| formula | system | theory | result |
|---|---|---|---|
| second reaction intermediate (IM2) in the aqueous-phase Ga–P scission of the GaP model cluster GaCl2(H2O)-PH2 by HBr | 3 further explicit waters, etchant at 1 mol/L, its parts already together, a path on which the metal first binds the new group; at this point: with the bond whole and a new group other than water on the metal | B3LYP-D4/C-PCM | Ga–P_LG distance (LG: leaving group) 2.588 Å; Ga–Br bond distance (new bond) 2.410 Å; angle of the new bond relative to the bond to the leaving group 89 deg |
| transition state 3 in the aqueous-phase Ga–P scission of the GaP model cluster Ga(OH)2(H2O)-PH2 by HF | no further explicit waters, etchant at 1 mol/L, a path on which the metal first binds the new group; at this point: Ga-P breaks | B3LYP-D4/C-PCM | Ga–P_LG distance (LG: leaving group) 2.638 Å; imaginary-mode frequency ν_i (magnitude) 52 1/cm |